Computed values

Crystal	System	Functional	Remark	log10 of the relative uptake rate on Mo(110) versus TiO₂ at 150 °C	log10 of the relative uptake rate on Mo(110) versus TiO₂ at 250 °C	log10 of the relative uptake rate on Mo(110) versus TiO₂ at 350 °C
bare Mo(110) versus amorphous TiO2 with 4.1 OH per nm²	initial uptake of tetrakis(dimethylamido)molybdenum with no inhibitor, precursor at 10 Pa	transition-state theory on r2SCAN+rVV10 (no better than guessing on published processes)	this method missed its lab check on sticking probabilities; first steps on ideal surfaces, not a film's selectivity; one patch of a glass that a learned potential made; this approach missed its lab check on selectivity; uptake on Mo(110) may be too high; uptake on TiO2 may be too high	0.0	0.0	0.0